Calculated properties

- SrCaNbTiO6 (Pmmm, #47): SevenNet-l3i5 (machine-learned potential) ΔEf -2.91 eV/atom